DFT results

Within RPBE ΔSCF on r²SCAN+rVV10 geometries, a W atom (in F4W; bonded to 4 F, and to Ru of the surface) of reacted WF6 (split into F4W (on Al and Ru) and 2 × F (on Al and Ru)) on clean RuAl(110) (θ = 1.00 nm⁻²) (remark: not checked against measurements; other products may be lower; less sure for a transition metal in a compound) is found to have a core-level W 4f7/2 binding-energy shift (relative to W bonded to 6 F in gaseous WF6, after adding the adsorbate-free surface's work function) of -7.11 eV. Cr_Zn in ZnInGaO4 [R3m, No. 160] (ordered structure, charge state +2, 2 unpaired electrons, free-carrier scattering neglected, defect concentration 1 × 10²⁰ cm⁻³) was studied in PBEsol (partly with r²SCAN force constants) + T-matrix and Boltzmann transport (remark: the same calculation in r2SCAN missed its lab check on dopants that give free carriers; the defect's scattering is probably a little low; leaves out scattering by the defect's spin or reorientation; the real, disordered material conducts heat much less well), where its mean phonon-defect scattering rate from the force-constant change alone (0.5 THz) equals 0.026 ns⁻¹, its mean phonon-defect scattering rate from the force-constant change alone (1 THz) equals 0.43 ns⁻¹, its mean phonon-defect scattering rate from the force-constant change alone (1.5 THz) equals 2.9 ns⁻¹, its mean phonon-defect scattering rate from the force-constant change alone (2 THz) equals 24 ns⁻¹, its mean phonon-defect scattering rate from the force-constant change alone (3 THz) equals 36 ns⁻¹ and its mean phonon-defect scattering rate from the force-constant change alone (4 THz) equals 63 ns⁻¹. Ti_i in Si (charge +1, spin 3/2, about Td symmetry, nucleus: Ti with 10 Si at 2.47 to 2.77 Å, part of the defect and with the most spin) was studied in PBEsol on HSE06 geometries, where its net spin on the atom (in its Voronoi cell) equals 1.092 electrons. a β-Ga2O3 film (C2/m phase, (001) orientation, free-standing, 6 cation layers) (indexed on a 12.2 × 3.0 × 5.8 Å cell, 2×1 cell, with 1 × (3 O replaced by 2 N) on each face per 37 Å² cell) was studied in one-shot HSE06 on r²SCAN+rVV10 orbitals and geometries (remark: this method missed its lab check; the k-mesh can miss a band edge), where its ionisation energy (from the bulk band edge, mean of both faces) equals 9.17 eV. The reaction O-H* + O-HfCl3* → (O)2HfCl2* + HCl (later ligand exchange; following O-H* + HfCl4 → O-HfCl3* + HCl; the grafted Hf is bonded to one O and one OH of the surface) on α-cristobalite SiO2(101) with 4.9 Q3 silanols (single Si-OH) per nm² (slab model with a 1.63 nm² lateral cell) was studied in ωB97M-V//r²SCAN+rVV10 (remark: r2SCAN+rVV10 missed its lab check on barriers), where its activation barrier equals 0.81 eV, its reverse barrier (from the adsorbed products) equals 0.27 eV and its overall barrier (largest rise from any state to a later one, desorption included) equals 0.81 eV. the gas-phase reaction Fe(dmp)2 → Fe(dmp) + dmp (dmp: 3-dimethylaminopropyl) was studied in a collision-limit estimate on PBE0-D3(BJ) (remark: not checked against measurements; a ground state's spin is unsure), where its log10 of an upper bound on the high-pressure rate constant in s⁻¹ (200 °C) equals -14.0, its log10 of an upper bound on the high-pressure rate constant in s⁻¹ (300 °C) equals -7.8 and its log10 of an upper bound on the high-pressure rate constant in s⁻¹ (400 °C) equals -3.5. Within harmonic transition-state theory on RPBE//rev-vdW-DF2, the reaction Ir(MeCp)(cod)* + O* → Ir(cyclo[CCH2CH2CHCHCH2CH2CH])(MeCp)* + OH* on Ir(211) (cod: 1,5-cyclooctadiene) is found to have a log10 of the forward rate constant in s⁻¹ (200 °C, per site at unit coverages) of -10.3, a log10 of the forward rate constant in s⁻¹ (300 °C, per site at unit coverages) of -6.4, a log10 of the forward rate constant in s⁻¹ (400 °C, per site at unit coverages) of -3.7 and a log10 of the backward rate constant in s⁻¹ (300 °C, per site at unit coverages) of -17.3. The reaction Br* + H* → HBr(g) (recombinative desorption) at two bonded surface atoms (Ge-Br and Ge-H) on otherwise H-terminated Ge(110) (slab model with a 1.36 nm² lateral cell) was studied in HSE06-D3(BJ)//r²SCAN+rVV10 (remark: not checked against measurements), where its reaction energy (to the separated products) equals 2.35 eV, its reaction energy (to the adsorbed products, before desorption) equals 1.96 eV and its desorption energy of the gaseous product equals 0.39 eV.